r2SCAN meta-GGA gives Se-substituted BP (F-43m, P-site dopant fraction 3.12%, dopant concentration 1.3×10²¹ cm⁻³) (periodically repeated neutral dopants, lattice constants fixed at the undoped r2SCAN values, no SOC) (remark: not checked against measurements) a shift of the valence band edge on doping (aligned at the host's cores) of -0.072 eV, a spectral weight kept by the valence band edge of 99 %, a share of the valence band edge on Se of 1.4 %, a shift of the conduction band edge on doping (aligned at the host's cores) of -0.088 eV, a spectral weight kept by the conduction band edge of 98 % and a share of the conduction band edge on Se of 3.5 %.

PBEsol ΔSCF on r2SCAN geometries predicts that an Al atom (bonded to 5 O at 1.79 to 2.01 Å and 1 Cl at 2.49 Å; bonded to the added Cl; 3.5 Å into the amorphous Al2O3 from the electrode's outer plane) at interstitial Cl (2.2 Å into the amorphous Al2O3 from the electrode's outer plane) in a stack of amorphous Al2O3 between Mo(110) electrodes with 6.2 more O per nm² (remark: atoms' shifts narrowly missed their lab check; one small model of the interface; the stack has a lower, rebuilt form; includes a wider rearrangement of the stack; the frozen core made Al's shifts 12% off in test molecules) has a core-level Al 2p binding-energy shift (relative to the same atom without the defect) of -0.17 eV, an initial-state part of the Al 2p shift (relative to the same atom without the defect) of -0.19 eV and a final-state (screening) part of the Al 2p shift (relative to the same atom without the defect) of 0.02 eV.

DFT (PBEsol) predicts that the band of the bend of OH bonded to Si (one mode per cell) at the reacting site after the step O-HfCl(OH)2* + H2O → O-Hf(OH)3* + HCl (earlier: HfCl4 binds at O-H and loses Cl as HCl, then H2O replaces the grafted group's Cl with OH, releasing HCl (twice)) on (101) surface of α-cristobalite SiO2 with 4.9 Q³ silanols/nm² (cell area 1.6 nm²) (remark: not checked against measurements; the product may have lower forms; rough, from few k-points) has an infrared intensity (per cell, summed over both in-plane directions) of 42 km/mol.

RPBE//rev-vdW-DF2 predicts that N2H4* → NH2NH* + H* on Ir(111) with 2.5 Me-amd per nm² (1.61 nm² cell, Me-amd: N,N'-dimethylacetamidinate) has an activation barrier from the adsorbed reactant of 0.87 eV and a reverse activation barrier from the separately adsorbed products of 0.81 eV.

r2SCAN meta-GGA gives an O atom (bonded to 1 In and 3 Zn; 3.11 Å from the defect) at an O vacancy holding two H (charge +2; as one H on metal and a hydroxyl; the missing O was bonded to 1 In, 1 Ga and 2 Zn; nearest metals Zn at 2.0 Å, Zn at 2.0 Å, In at 2.2 Å, Ga at 2.4 Å and Zn at 3.4 Å) in amorphous phase of In-Ga-Zn-O with 1:1:2 cation stoichiometry (remark: such values missed their lab check; a learned potential made the glass) a quadrupole coupling C_Q of ¹⁷O of 4.21 MHz and a field-gradient asymmetry η of 0.21.

r2SCAN+rVV10 predicts that the reaction La-O + HCl → La-Cl + H-O of one molecule with one La-O bond in LaAlO3 (amorphous) (post-reaction structure, one 2.28 Å bond selected for a low transition state, 6 O on the attacked La, 3 La on the leaving O, angles to that bond at O of 103° and 114°) (remark: a learned potential made the glass; other bonds change too; the molecule falls apart with no barrier; the attacked bond doesn't fully break) has a Bader charge of the attacked La of 2.13 e, a Bader charge of the leaving O of -1.33 e, a Bader charge of the molecule's Cl of -0.79 e and a Bader charge of the transferred H of 0.58 e.

HISS gives In on Si's site with added H near the interface of pseudomorphic Si0.75Ge0.25 on Si(001) (depth in Si = 3.4 Å, relative to interface 1) (remark: one site in one model; shallow levels aren't counted) a stable charge across the gap of Si0.75Ge0.25 of 0.00 e.

HSE06-D3(BJ)//r2SCAN+rVV10 with a CCSD(T) cluster correction predicts that the etch step (*Si)(*SiF)2SiF + HCl(g) → (*Si)(*SiF)SiClF + *SiHF (HCl breaking the Si-Si chain bond) on F-covered Si(110) with one adatom bound to each topmost Si (1.25 nm² surface cell) (remark: not checked against measurements) has an adsorption energy before reaction (negative if bound) of -0.17 eV and a reaction energy (from the separated reactants to the product) of 0.23 eV.

r2SCAN+rVV10 predicts that monoclinic (P21/c) Hf0.5Zr0.5O2 with Al on 3.12% and Gd on 3.12% of cation sites and compensating vacancies on 1.56% of O sites (cell and ions relaxed to zero stress, single Hf15Zr15AlGdO63 SQS cell) has an effective coordination number of Al of 4.9, a mean bond length of Al of 1.907 Å, an effective coordination number of Hf of 6.7, a mean bond length of Hf of 2.125 Å, an effective coordination number of Zr of 6.6 and a mean bond length of Zr of 2.137 Å.

DD-r2SCAN predicts that Fe(Ga)–Zn(Ga) in wurtzite GaN (spin magnetic moments of 4 and 5 μB in charge states 0 and -1, respectively, metastable in charge state 0) (remark: from an extrapolated curve; such barriers missed their lab check, and real ones can be far lower) has a classical capture barrier from the configuration-coordinate curves (hole capture at charge -1) of 0.22 eV.

DD-PBE0 on HSE06 geometries predicts that Ge(La)–N(O) in hexagonal La2O3 [No. 164] (charge +1, spin 1/2, on the O site with 4 La at a mean 2.39 Å, about C1 symmetry, nucleus: La with 7 O at 2.40 to 2.75 Å, 4.98 Å from the atom with the most spin) (remark: this charge is never the stable one) has a net spin on the atom (in its Voronoi cell) of 0.005 electrons.

BEEF-vdW on rev-vdW-DF2 geometries predicts that an ordered monolayer of the silanetriol C6H8O3Si (O-H* + R-Si(OH)3 → O-Si(OH)2R* + H2O, R = phenyl) on 4H-SiC(0001), with one OH on each top Si atom (remark: not checked against measurements; on the hexagonally stacked one of this polytype's two terraces; the silanes aren't cross-linked; a small difference, which magnifies errors) has a reaction energy per added molecule (on going from 3.49 to 4.07 per nm², negative if favourable) of 2.2 eV and a reaction energy per added molecule (on going from 4.07 to 4.88 per nm², negative if favourable) of 5.2 eV.